DFT results

MoSi2-type PdTi₂, start: r²SCAN
functional: G₀W₀@r2SCAN
Z(E_F) from r2SCAN-based G0W0: 0.67
G0W0/r2SCAN relative band narrowing at E_F: 2 %
G0W0 occupied bandwidth (r2SCAN starting point): 7.36 eV

Sn₄Na₃S₈ [P2/m], start: r²SCAN
functional: G₀W₀@r2SCAN
Z(E_F) from r2SCAN-based G0W0: 0.624
G0W0/r2SCAN relative band narrowing at E_F: -11 %
G0W0 occupied bandwidth (r2SCAN starting point): 1.50 eV

Tl₂Sb₃Te₆ [R3̄m], start: r²SCAN
functional: G₀W₀@r2SCAN
Z(E_F) from r2SCAN-based G0W0: 0.726
G0W0/r2SCAN relative band narrowing at E_F: 0.00 %
G0W0 occupied bandwidth (r2SCAN starting point): 6.04 eV

YPt2Au3 [Imm2], start: r²SCAN
functional: G₀W₀@r2SCAN
Z(E_F) from r2SCAN-based G0W0: 0.74
G0W0/r2SCAN relative band narrowing at E_F: 5 %
G0W0 occupied bandwidth (r2SCAN starting point): 9.60 eV

CuPdHf [I4mm], start: r²SCAN
functional: G₀W₀@r2SCAN
Z(E_F) from r2SCAN-based G0W0: 0.72
G0W0/r2SCAN relative band narrowing at E_F: -5 %
G0W0 occupied bandwidth (r2SCAN starting point): 8.48 eV

PdMg₂Sr [Cmcm], start: r²SCAN
functional: G₀W₀@r2SCAN
Z(E_F) from r2SCAN-based G0W0: 0.70
G0W0/r2SCAN relative band narrowing at E_F: 4 %
G0W0 occupied bandwidth (r2SCAN starting point): 6.17 eV

Nb₃MnS₆ [P6₃22], start: r²SCAN
functional: G₀W₀@r2SCAN
Z(E_F) from r2SCAN-based G0W0: 0.66
G0W0/r2SCAN relative band narrowing at E_F: -2 %
G0W0 occupied bandwidth (r2SCAN starting point): 7.15 eV